Simulation summary

Crystal	System	Method	Remark	Result
gas-phase dissociation TeCl(OtBu)⁺ → TeCl⁺ + OtBu	-	ωB97M-V//ωB97X-D3(BJ)	not checked against measurements	D(0 K) 3.06 eV
m-ZrO2(-111) fluorinated to 18.0 F per nm²	ligand transfer F* + Sn(acac)2 → acac* + SnF(acac), which hands acac to a top Zr atom (originally bonded to 5 F and 3 O), 1.33 nm² cell	RPBE//r²SCAN+rVV10	not checked against measurements; the starting site has a lower form; the surface is metastable, as it has a lower form	most strongly bound state energy found, relative to the isolated reactants 0.33 eV; ΔE_rxn from the most strongly bound state found to the separated products -0.13 eV
reaction Si2H6* → SiH3SiH2* + H* on Si-terminated PtSi(011) (axes b < a < c) precovered with 4.4 PF3 per nm²	1.58 nm² cell	harmonic transition-state theory on optB88-vdW//rev-vdW-DF2	the same calculation in rev-vdW-DF2 missed its lab check on clean surfaces' barriers; the layer has a lower arrangement that the search missed; the barrier may be too high, as the path starts above the reactants' lowest state; counts from the reactant's rearranged layer; the top may be too high, as its layer is in a higher form than the reactant's; the search may have missed a lower arrangement of the layer	log10 of the reactive uptake coefficient at 300 °C, excluding site blocking by the layer -12.8
hydroxylated anatase TiO2(001), with 4.7 terminal OH per nm²	reaction OH* + EtOH → OEt* + H2O (surface group's replacement), 1.28 nm² cell	transition-state theory on HSE06-D3(BJ)//r²SCAN+rVV10	not checked against measurements; the products lie above the transition state	log rate (base 10, s⁻¹ per free site) with the gas at 1 Torr as the initial state, at 100 °C 4.5; log rate (base 10, s⁻¹ per free site) with the gas at 1 Torr as the initial state, at 200 °C 3.7; log rate (base 10, s⁻¹ per free site) with the gas at 1 Torr as the initial state, at 300 °C 3.2; log rate (base 10, s⁻¹ per free site) with the gas at 1 Torr as the initial state, at 400 °C 2.9; lg(k/s⁻¹), adsorbed state → TS, at 100 °C 6.2; lg(k/s⁻¹), adsorbed state → TS, at 200 °C 7.5